Crystal, Space group, Case, Functional, Remark, Result
"aqueous scission of the Si-Si bond in SiF2-Si by OH⁻ together with N(CH3)4⁺ on the edge of a 10-atom silicon cage terminated with H, a cluster model of Si (100)", -, "3 further explicit waters, etchant at 1 mol/L, its parts already together, associative path", ωB97M-V/C-PCM//B3LYP-D4, "this method missed its lab check; rough, as its top isn't a saddle", "effective activation Gibbs energy at 25 °C (maximum rise above the lowest preceding minimum, reactants included) 40.4 kJ/mol; log10 of the per-bond transition state theory rate in s⁻¹ at 25 °C with 1 M preformed etchant complex 5.7"
additional silver atom in the amorphous Ni50Zr50 matrix, -, "relaxed from the largest voids, mean over sites", r2SCAN, a learned potential made the glass, Bader charge of Ag at its equilibrium site -0.91 e; atomic volume of Ag at its relaxed site from Bader analysis 20.9 Å³; magnetic moment on Ag at its relaxed site 0 Bohr magnetons; minimum interatomic distance to Ag at its resting site 2.57 Å
OH-terminated m-HfO2(001) (7.6 bridging OH nm⁻²), -, "Hf atom (in C2H6HfN; bonded to N, and to 4 O of the surface) of the adsorbed product of the step O-H* + (O)2Hf(NMe2)2* → (O)3Hf(NMe2)* + HNMe2 (earlier: Hf(NMe2)4 binds at O-H and loses NMe2 as HNMe2, then the grafted group loses NMe2 as HNMe2 to another O-H), coverage 0.95 per nm²", r2SCAN ΔSCF on r2SCAN+rVV10 geometries, "its lab check passed, but had no case like this; its calibration, in a metal, may not carry over; the product may have lower forms; less sure for a transition metal in a compound", "Hf 4f7/2 binding energy (referenced to the vacuum level of the adsorbate-free surface, calibrated to one measured line) 20.44 eV"
a-In–Ga–Zn–O with cation ratio In:Ga:Zn = 1:4:1, -, "O atom (bonded to 2 Ga and 1 Zn; to 3 Ga without the defect; 1.68 Å from the defect) at an O vacancy holding one H (charge -1; as H on metal; the missing O was bonded to 2 Ga; nearest metals Ga at 1.9 Å, Ga at 2.3 Å, Zn at 2.6 Å, Ga at 2.9 Å and Zn at 3.0 Å)", HSE06 on r2SCAN geometries, "such values missed their lab check; a learned potential made the glass; metals trap two of the electrons, and in HSE06 such forms are almost never as stable as charge +1", ¹⁷O quadrupolar coupling constant C_Q 4.93 MHz
W, Im-3m, "platinum atoms randomly occupying tungsten lattice sites, 3.0 per 100 lattice sites, atoms at rest, averaged over directions", PBEsol + Kubo-Greenwood, -, ρ0 23.0 μΩ·cm; concentration-normalised residual resistivity of the defects 7.7 μΩ cm per % of sites
surface-fluorinated bixbyite In2O3(111) (3.4 F_br/nm²), -, "C atom (in C5H7O2; bonded to H and 2 C) of reacted acetylacetone (enol) (split into C5H7O2 (on In) and H (on O)), coverage 0.56 per nm²", r2SCAN ΔSCF on r2SCAN+rVV10 geometries, "its lab check passed, but had no case like this; other products may be lower", "C 1s binding energy (referenced to the vacuum level of the adsorbate-free surface, calibrated to one measured line) 289.55 eV"
amorphous oxide of In and Zn in the atomic ratio 1:1, -, "O atom (bonded to 2 In and 2 Zn at 1.92 to 2.17 Å), defect-free, quenched sample 6", HSE06 on r2SCAN geometries, such values missed their lab check; a learned potential made the glass, ¹⁷O quadrupolar coupling constant C_Q 2.19 MHz
antipolar o-Hf0.5Zr0.5O2 (Pbca) with Ce substituted at 12.5% of the cation sites, -, "clamped to the polar phase's (001) plane at 0% biaxial strain, in its own lowest orientation, one quasi-random Hf14Zr14Ce4O64 cell", LDA, not checked against measurements, smallest pseudocubic lattice constant 5.035 Å; median of the three pseudocubic lattice parameters 5.050 Å; longest pseudocubic lattice parameter 5.230 Å
wurtzite Al0.75Sc0.25N carrying Si on the cation sublattice at 4.17% site occupancy and C on the anion sublattice at 4.17% site occupancy, -, "stress-free, one quasi-random Al34Sc12Si2C2N46 cell, lowest unconstrained path found for polarization reversal in 48 formula units", HSE06 on r2SCAN+rVV10 geometries, not checked against measurements, polarization reversal barrier 82.8 meV per formula unit
hexagonal La2O3, -, "La-site Ti, net spin 0 μB at charge -1 and 1 μB at charge -2", HISS, the spin is unsure; a lower electronic state was found; such values missed their lab check, "relaxation energy in charge state -1, from the equilibrium geometry of charge state -2 1.08 eV; Huang–Rhys factor in charge state -1, starting from the geometry of charge state -2 29; accepting-mode phonon energy ħΩ for charge state -1, along the -1/-2 configuration coordinate 31 meV; relaxation energy in charge state -2, from the equilibrium geometry of charge state -1 1.01 eV; Huang–Rhys factor in charge state -2, starting from the geometry of charge state -1 31; accepting-mode phonon energy ħΩ for charge state -2, along the -1/-2 configuration coordinate 27 meV"
amorphous Ga-Zn oxide (Ga:Zn = 2:1), -, "Zn atom (bonded to 4 O; 3.07 Å from the defect) at interstitial H (charge -1; as a hydroxyl; nearest metals Ga at 2.4 Å, Zn at 2.5 Å, Zn at 3.1 Å, Ga at 3.1 Å and Zn at 3.2 Å)", r2SCAN, "not checked against measurements; a learned potential made the glass; it may ionize in a larger cell; metals trap two of the electrons; without the cell's charged background, about 0.2 eV higher per unit of positive charge; with the core hole its sign may differ", initial-state zinc 1s core-electron binding energy minus its mean value in the film without defects 0.07 eV; defect-induced initial-state shift in the Zn 1s binding energy of the same atom -0.39 eV
β-Si3N4(0001) surface with 6.0 NH2 groups and 6.0 NH groups per nm², -, "etch step (*N)TiF3 + HCl(g) → *NH + TiClF3(g) (HCl breaking the last Ti-N back bond; once the site has reacted with 2 HF; Ti in place of the reacting Si atom; the site also has a dative bond to *NH; the site also has a dative bond to *NH2), 1.50 nm² cell", HSE06-D3(BJ)//r2SCAN+rVV10, not checked against measurements; the reference surface relaxed to a lower form, ΔE (separated reactants → separated products) -0.17 eV; energy of reaction from infinitely separated reactants to surface-bound products prior to desorption -0.15 eV; desorption energy of the gas-phase product -0.02 eV
"a 5-atom Sn cluster on Si(100)-(2×1), with one H on each dimer atom", -, "lowest form found, unreacted with the surface", r2SCAN+rVV10, this method missed its lab check; rests on an intact structure that is metastable against reacting with the surface, "cohesive energy per atom of the adsorbed cluster, including its bonding to the surface, vs. free atoms (positive = bound) 2.58 eV; E_frag (3 + 2 atoms, fragments adsorbed) 2.68 eV"
atomic C adsorbed on Al/Cu-terminated η2-CuAl(001) (axes b < c < a), -, -, RPBE//rev-vdW-DF2, the same calculation in rev-vdW-DF2 missed its lab check, formation energy with CH4(g) and H2(g) as reference states 2.65 eV
clean ZrN(100) surface after uptake of 1.2 Br atoms/nm², -, 0.84 nm² cell, r2SCAN+rVV10, -, "pre-modification mean Bader charge of surface Zr that becomes bonded to 1 added Br 2.00 e; mean Bader charge of surface Zr bonded to 1 added Br, after modification 2.16 e; mean interatomic distance, prior to modification, along the Zr–N back bonds that stay intact, for surface Zr binding 1 added Br 2.267 Å; post-modification average Zr–N back-bond distance (unbroken bonds) at surface Zr sites with 1 added Br 2.303 Å"
zinc blende ZnS, -, "vacancy on the Zn sublattice complexed with H at an interstitial site, charge -1, C3v symmetry, local vibrational mode: the 3rd highest of 3, mostly of atoms other than the defect's H, 2-fold degenerate, in a phonon gap", r2SCAN, -, fraction of the mode's kinetic energy on one S atom 1.36 Å from the defect H atom 0.36; squared amplitude of the normalised mass-weighted eigenvector on a nearby S atom (highest value among 3 such atoms) 0.07; fraction of the mode's kinetic energy on a nearby S atom (2nd largest contribution among 3 such atoms) 0.07; normalised kinetic energy distribution (KED) weight of the S atom contributing 3rd most to the mode out of 3 nearby 0.07; fraction of the mode's kinetic energy localized on the defect's H atom 0.04
F on O's site in amorphous In-Zn oxide (In:Zn = 2:1), -, "at an O site originally bonded to In at 2.05 Å, In at 2.10 Å, In at 2.20 Å, In at 2.34 Å", DD-PBE0, a learned potential made the glass; not checked against measurements; one site in one model, "Fermi level, counted upwards from the conduction band minimum, at which the ion takes two electrons and parts into a neutral O vacancy and a distant ion (charge +1) 0.60 eV"
diamond-cubic Ge, -, "Bi at a substitutional site complexed with C at a substitutional site, in its lowest form at each charge", HSE06, -, (0/-1) defect level above the top of the valence band 0.61 eV; pressure coefficient of ε(0/-1) − EV 15 meV/GPa; ∂(E_CBM − ε(0/-1))/∂P 35 meV/GPa
free-standing 2H-WSe2 monolayer with an Re interstitial inside the layer, -, -, r2SCAN+rVV10, its charges may be different centres, ground-state charge for electron chemical potential at midgap 0.00 e
CH2OH on Ru(0001) with 11.8 preadsorbed F atoms per nm², -, 1.02 nm² cell, r2SCAN+rVV10//rev-vdW-DF2, "the same calculation in rev-vdW-DF2 missed its lab check on clean surfaces; the layer rearranges into a higher form than its reference, and a lower one may exist", "ΔE_form with CH4, H2O and H2 gases as the energy reference 1.21 eV; adsorption energy relative to that on the clean surface (positive = destabilized) 0.47 eV"
self-trapped holes (a peroxide at charge +2) in amorphous Ga-Zn oxide (Ga:Zn = 1:2), -, mean over sites at the top of the valence band, HSE06 (relaxed in HSE06), "a learned potential made the glass; not checked against measurements, and a related check on crystals missed", effective U of the defect -0.36 eV
NbN, P-6m2, "Nb-site Y, rich limits set by the pure elements or spontaneous vacancies, ignoring other compounds", optB86b-vdW on r2SCAN geometries, not checked against measurements, "Y impurity formation energy in the Nb-rich limit, referenced to bulk Y 1.12 eV; Y impurity formation energy in the N-rich limit, referenced to bulk Y -1.56 eV"
formation of [Rh(C3H4N2)(H2O)5]³⁺ from [Rh(H2O)6]³⁺ and C3H4N2 in water with loss of H2O, -, "ligand, in any protonation state: pyrazole", LC-ωPBE-D3(BJ)/SMD//B3LYP-D4 with no outer waters, the same calculation in ωB97M-V/SMD missed its lab check; the method's mean absolute error on like measurements is 10.4 log units, common logarithm of the equilibrium binding constant at 25 °C 10.9
reaction 5 Ta(CH3)3Cl2(g) + 25/3 NH3(g) → Ta5N6(s) + 7/6 N2(g) + 15 CH4(g) + 10 HCl(g), -, -, RPBE//rev-vdW-DF2, "this method missed its lab check, putting depositions too far uphill", reaction energy from total electronic energies -8.83 eV; reaction free energy at 200 °C with each gas at 1 bar -15.86 eV; reaction free energy at 300 °C with each gas at 1 bar -17.04 eV; reaction free energy at 400 °C with each gas at 1 bar -18.20 eV